DFT results

According to PBEsol, ordered Sn$_{0.125}$Ge$_{0.625}$Si$_{0.25}$ (No. 156) has a cell length a of 4.027 Å and a unit-cell edge length c of 13.30 Å. At the r²SCAN+D3(BJ) level, Cl at the S position in S1 Se1 Ti1 (No. 164) (on 1 of 8 sublattice sites) shows a cell length a of 3.467 Å, a unit-cell edge length c of 11.81 Å, a mean dopant-site bond length (CN = 3) of 2.547 Å and a per-atom volume change ΔV/V$_0$ of 0.673 %.